Calculated properties

We ran HISS on monoclinic EuCu$_2$Al (C2/m) and found that its atomic volume is 21.1 A^3/atom.